Calculated properties

Calculations on tetragonal Co4Hf4Si7 (I4/mmm, No. 139) (+2% uniaxial strain along [001]) with MACE-MPA-0 (machine-learned potential) yield an average volume per atom of 14.0 Å^3/atom.
With PET-MAD-S 1.6+D3(BJ) (machine-learned potential), we obtain for BeLu2P2S (P-6m2) an average volume per atom of 22.9 Å^3/atom.
With PBEsol, we obtain for monoclinic HfTi2N3 (C2/m, No. 12) (-1.5% biaxial strain in the (001) plane) an average volume per atom of 9.9 Å^3/atom.
With LAK, we obtain for cubic LiPbH3 (Pm-3m, No. 221) a νH of 0.181, an isotropic aggregate VP of 3.872 km s⁻¹, a speed of sound (shear waves, polycrystal) of 2.417 km s⁻¹ and an elastic-constant Debye temperature TD of 353.2 K.
With PBEsol, we obtain for tetragonal Al6P5As (P-4m2, No. 115) (at 4 GPa) (remark: doubtful) a mean electronic dielectric constant ε∞ of 8.451.
With SevenNet-l3i5 (machine-learned potential), we obtain for rhombohedral Ba3Mn2O8 (R-3m, No. 166) (+0.5% uniaxial strain along [0001]) an E(ε) − E(0) of 0.102 meV/atom and an axial stress under uniaxial loading (tensile positive) of 0.423 GPa.
Calculations on rhombohedral CdZnO2 (R3m, No. 160) (+3% biaxial strain in the (10-10) plane, other dimensions held) with PET-MAD-S 1.6 (machine-learned potential) (remark: without LO-TO splitting) yield a maximum zone-center phonon frequency (no LO-TO splitting) of 502 cm⁻¹.
Calculations on monoclinic ScGa3O6 (Cm, No. 8) with HSE06 yield a calculated direct band gap of 4.573 eV.
With LAK, we obtain for Hf (P6/mmm) an average DOS within approximately ±0.2 eV of the Fermi level of 0.642 states/eV per atom and an average vF of 2.971 10⁵ m/s.
With SevenNet-0 (machine-learned potential), we obtain for orthorhombic CdTiH3F3 (Pmmm, No. 47) (-1.2% uniaxial strain along [010]) an E(ε) − E(0) of 1.315 meV/atom and an axial stress under uniaxial loading (tensile positive) of -1.986 GPa.
Calculations on B1 TiC (+2% uniaxial strain along [001], other dimensions held) with PBE yield an average DOS within approximately ±0.2 eV of the Fermi level of 0.154 states/eV per atom, an average vF of 5.592 10⁵ m/s, an E(ε) − E(0) of 5.826 meV/atom and an axial stress under uniaxial loading (tensile positive) of 9.103 GPa.
Calculations on tetragonal YTaCu2Si4 (P4mm, No. 99) with LAK (remark: doubtful: it includes the strain energy of another functional's geometry) yield an E_form of -0.26 eV/atom.
Calculations on hexagonal Pt2Si3 (P63/mmc, No. 194) (+2% uniaxial strain along [1-100]) with PBE yield an average DOS within approximately ±0.2 eV of the Fermi level of 0.306 states/eV per atom, an E(ε) − E(0) of 1.418 meV/atom and an axial stress under uniaxial loading (tensile positive) of 1.601 GPa.
Calculations on rhombohedral GaAl3P3As (R3m, No. 160) (+2.4% uniaxial strain along [0001], other dimensions held) with LDA yield an electron effective mass of 0.33 m₀.
With SevenNet-0 (machine-learned potential), we obtain for cubic MgIn2N2F2 (F-43m, No. 216) an isotropic aggregate VP of 4.685 km s⁻¹, a speed of sound (shear waves, polycrystal) of 2.189 km s⁻¹ and an elastic-constant Debye temperature TD of 297.5 K.
With GW (G₀W₀@PBE), we obtain for naquite (FeSi) (-4.5% uniaxial strain along [111]) (remark: doubtful: the gap is so narrow that the bands may be crossed or inverted) a calculated bandgap of 0.06 eV. Experiment gives unstrained FeSi (B20 (ε), P213) a band gap of 0.05 eV.